DFT results

compound  symmetry  case  method  ZPL for capture of a valence-band hole (initial charge state 0) [eV]  relaxation energy E_rel (hole capture, initial charge 0) [eV]  mean phonon energy of the q → q + 1 hole-capture transition with q = 0 [meV]  Huang–Rhys factor (lower bound) for hole capture in the 0 charge state  crossing-point barrier for nonradiative multiphonon hole capture by the center in charge state 0 [eV]  PL band maximum ħω_max for radiative capture of a VBM hole in charge state 0 [eV]
GaAl7N8  Cm  N vacancy, site 4b at 0.15 0.25 0.17  r2SCAN with HSE06 band edges  4.00  0.83  63  13.1  3.05  3.18
yttrium aluminum garnet (Y3Al5O12)  -  point defect Ti_Al, site at 0 0 0, multiplicity 16, Wyckoff letter a  DFT-HSE06  4.10  1.17  80  14.6  1.84  2.93